| compound | symmetry | system | functional | result |
|---|---|---|---|---|
| GeH3F2NOS | P-1 | at 0.5 GPa | HSE06+D3 | ρ 2.430 g cm⁻³; ⟨d$_{NN}$⟩ 1.491 Å; mean distance d$_{avg}$ of the 3 nearest atoms from the Ge site 1.515 Å |
| Ni$_{2}$GeS$_{4}$ | #227 | +1.5% isotropic strain within the (001) plane | DFT-r2SCAN | ρ 4.503 g cm⁻³; ⟨d$_{NN}$⟩ 2.306 Å; smallest first-neighbour distance of sulfur 2.301 Å; distance from S to its farthest first-shell neighbor 2.347 Å; strain perpendicular to the (001) plane -2.349 % |
| MgAl | C2/m | - | DFT-r2SCAN | ρ 2.248 g cm⁻³; ⟨d$_{NN}$⟩ 2.914 Å; lattice parameter a 10.01 Å; unit cell dimension b 2.970 Å; c 5.197 Å; interaxial angle β in the conventional cell 101.1 deg |
| HgCd$_{3}$STe$_{3}$ | #160 | - | DFT-HSE06 | ρ 6.037 g cm⁻³; ⟨d$_{NN}$⟩ 2.729 Å; lattice parameter a 4.525 Å; c 44.33 Å; d$_{avg}$ (Cd site to first-shell neighbours) 2.746 Å |
| Ru$_{2}$RhNi$_{2}$Pt$_{5}$ | #166 | - | DFT-r2SCAN | ρ 16.36 g cm⁻³; ⟨d$_{NN}$⟩ 2.519 Å; lattice parameter a 4.308 Å; c 26.48 Å; d$_{avg}$ (Pt site to first-shell neighbours) 2.809 Å |
| SrFeRhAs$_{2}$ | #5 | - | DFT-r2SCAN | ρ 6.908 g cm⁻³; ⟨d$_{NN}$⟩ 2.501 Å; lattice parameter a 5.640 Å; unit cell dimension b 16.94 Å; c 6.606 Å; interaxial angle β in the conventional cell 115.1 deg |
| SbAsTe$_{3}$ | #6 | Pm ordered phase, 50% dissimilar pairs | DFT-r2SCAN | ρ 5.817 g cm⁻³; ⟨d$_{NN}$⟩ 2.853 Å |
| Gd$_{3}$O | #182 | - | DFT-PBEsol | ρ 8.797 g cm⁻³; ⟨d$_{NN}$⟩ 2.441 Å; lattice parameter a 6.134 Å; c 5.652 Å; mean distance d$_{avg}$ of the 2 nearest atoms from the Gd site 2.441 Å |
| NiRh2Ti3 | P-3m1 | - | DFT-r2SCAN | ρ 7.850 g cm⁻³; ⟨d$_{NN}$⟩ 2.621 Å; lattice parameter a 4.330 Å; c 5.317 Å; d$_{avg}$ (Ti site to first-shell neighbours) 2.787 Å |
| Sr2LuO3F | P4/nmm | - | DFT-HSE06 | ρ 5.952 g cm⁻³; ⟨d$_{NN}$⟩ 2.242 Å; lattice parameter a 4.245 Å; c 12.92 Å; mean distance d$_{avg}$ of the 5 nearest atoms from the Lu site 2.141 Å |
| BaLuLiS$_{2}$Te | #63 | - | DFT-r2SCAN | ρ 5.200 g cm⁻³; ⟨d$_{NN}$⟩ 2.613 Å; lattice parameter a 4.111 Å; unit cell dimension b 14.45 Å; c 10.98 Å; mean distance d$_{avg}$ of the 4 nearest atoms from the Li site 2.491 Å |
| Ba$_{2}$SrMnO$_{6}$ | #225 | - | DFT-r2SCAN | ρ 5.654 g cm⁻³; ⟨d$_{NN}$⟩ 2.133 Å; lattice parameter a 8.448 Å; mean distance d$_{avg}$ of the 6 nearest atoms from the Sr site 2.372 Å |
| Ru$_{2}$AgNiAl$_{4}$ | #99 | - | DFT-r2SCAN | ρ 7.251 g cm⁻³; ⟨d$_{NN}$⟩ 2.554 Å; lattice parameter a 2.987 Å; c 12.24 Å; mean distance d$_{avg}$ of the 14 nearest atoms from the Ag site 2.908 Å |
| Au$_{2}$Cu$_{3}$ | #43 | - | DFT-r2SCAN | ρ 13.76 g cm⁻³; ⟨d$_{NN}$⟩ 2.550 Å; lattice parameter a 8.982 Å; unit cell dimension b 12.89 Å; c 4.873 Å; smallest separation between any gold atom and another atom 2.604 Å |
| Pd2ScTe3 | P-3m1 | - | DFT-PBEsol | ρ 7.663 g cm⁻³; ⟨d$_{NN}$⟩ 2.696 Å; lattice parameter a 8.570 Å; c 4.365 Å; mean distance d$_{avg}$ of the 3 nearest atoms from the Sc site 2.841 Å |
| InB$_{5}$PSb$_{5}$ | #156 | - | DFT-r2SCAN | ρ 5.641 g cm⁻³; ⟨d$_{NN}$⟩ 2.243 Å; lattice parameter a 3.565 Å; c 21.62 Å; mean distance d$_{avg}$ of the 4 nearest atoms from the B site 2.207 Å |